First-principles data

| Crystal | Space group | Case | Functional | Magnetic ions' share of the states at the poorer edge of the gap by DMFT, taken as 0 if there is no gap or a wide band sets it [%] |
|---|---|---|---|---|
| Mn2Ga | I4/mmm | - | PBEsol+DMFT at 600 K with a fixed double counting | 0.00 |
| Sr8ScHfV6O24 | Pm-3m, no. 221 | double counting: following, bands: r2scan, kelvin: 600 | r2SCAN+DMFT at 600 K | 0.00 |
| ZrTi2Fe2Rh3Sn3 | P3m1, no. 156 | - | r2SCAN+DMFT at 600 K with a fixed double counting | 0.00 |
| TiFe3Ga2 | P-3m1, no. 164 | double counting: fixed, bands: r2scan, kelvin: 600 | r2SCAN+DMFT at 600 K with a fixed double counting | 0.00 |